| crystal | symmetry | system | method | remark | result |
|---|---|---|---|---|---|
| capacitor at V = 0 (film: wurtzite AlN (0001), both electrodes: NiSi2 (001) with Si termination) | - | 8 cation planes thick, fluorite-type NiSi2 strained to fit the film, abrupt single-domain model, at the interface that the polarization points away from | r2SCAN+rVV10 | not checked against measurements; an electrode reconstructed | distance from the film's outermost cations to the electrode's first plane 2.46 Å; buckling of the electrode's first plane 0.83 Å; Bader charge of the nearer half of the electrode 6.36 e/nm²; mean Bader charge of the film's outermost N -2.37 e; greatest height of the film's N beyond its outermost cations 0.72 Å |
| HfO2/SiO2 on Si(110) | - | Si atom (bonded to 3 O at 1.62 to 1.64 Å and 1 Si at 2.36 Å; 1.3 Å from the defect's centre; 2.3 Å into the amorphous SiO2 from the SiO2/HfO2 interface nearest the channel's upper face) at an O vacancy (charge 0; 1.6 Å into the amorphous SiO2 from the SiO2/HfO2 interface nearest the channel's upper face) in a stack | PBEsol ΔSCF on HSE06 geometries | atoms' shifts narrowly missed their lab check; one small model of the interface; the frozen core made Si's shifts 12% too large in test molecules | core-level Si 2p binding-energy shift (relative to the same atom without the defect) -0.56 eV; initial-state part of the Si 2p shift (relative to the same atom without the defect) -0.16 eV; final-state (screening) part of the Si 2p shift (relative to the same atom without the defect) -0.40 eV |
| a-InGaZnO (In:Ga:Zn = 4:2:3) | - | O atom (bonded to 2 In and 2 Ga; to 2 In and 1 Ga without the defect; 3.50 Å from the defect) at an O vacancy holding one H (charge -1; as H on metal; the missing O was bonded to 1 In, 1 Ga and 1 Zn; nearest metals Ga at 1.4 Å, In at 1.8 Å, Zn at 2.2 Å, In at 3.2 Å and Zn at 3.3 Å) | r2SCAN meta-GGA | not checked against measurements; a learned potential made the glass; it may ionize in a larger cell; metals trap two of the electrons, and in HSE06 such forms are almost never as stable as charge +1; without the cell's charged background, about 0.2 eV higher per unit of positive charge; with the core hole its sign may differ | initial-state O 1s binding-energy shift (relative to its element's mean in the defect-free film) -0.12 eV; initial-state O 1s binding-energy shift (relative to the same atom without the defect) -0.18 eV |
| the gas-phase dissociative ionization e⁻ + GeFI3 → GeFI2⁺ + I + 2 e⁻ | - | - | ωB97M-V//ωB97X-D3(BJ) | not checked against measurements | thermochemical threshold energy at 0 K 10.41 eV |
| Cu | Fm-3m | freestanding 0.62-nm-thick (111)-oriented thin film, 3-atomic-layer-thick film | r2SCAN meta-GGA | - | density of states at the Fermi level 0.354 states/(eV atom) |
| the aqueous cleavage of the Si-Si bond of Si(OH)3-SiH2OH (a cluster model of silicon) by F⁻ | - | 3 further explicit waters, etchant at 1 mol/L, associative path | ωB97M-V/C-PCM//B3LYP-D4 | this method missed its lab check; the change with temperature is unreliable; a lower path may exist | log10 of the Eyring rate per bond in s⁻¹ (80 °C, 1 mol/L of etchant) 4.4 |
| α-quartz SiO2 | P3221 | C–O defect pair (C_Si–O_i), charge +1, spin 1/2, about C1 symmetry, nucleus: Si with 4 O at 1.59 to 1.71 Å, 2.44 Å from the atom with the most spin | DD-PBE0 on HSE06 geometries | - | net spin on the atom (in its Voronoi cell) 0.003 electrons |
| wurtzite ZnO with Mg on 25% of the cation sites | - | stress-free, one quasi-random Zn36Mg12O48 cell, single domain | r2SCAN+rVV10 | not checked against measurements | elastic constant C11 208 GPa; elastic constant C12 126 GPa; elastic constant C13 112 GPa; elastic constant C33 204 GPa; elastic constant C44 41 GPa |